First-principles data

We ran HSE06 hybrid DFT on a Si dangling bond (backed by two Si and one Ge) with added H near the interface of nitrided SiO2 on Si0.75Ge0.25(110) strained to Si (0.7 Å from interface 1 on the Si₀.₇₅Ge₀.₂₅ side) (remark: one site in one model; shallow levels aren't counted; a lower structure may be missing) and found that its q (E_VBM ≤ EF ≤ E_CBM, Si₀.₇₅Ge₀.₂₅) is 0.00 e.